Simulation summary

r2SCAN+rVV10 run on tetragonal RuSiO4 (space group #109) (remark: doubtful: it includes the strain energy of another functional's geometry) finished: energy of mixing from SiO2 and RuO2 in the P42/mnm structure = 88.20 meV/atom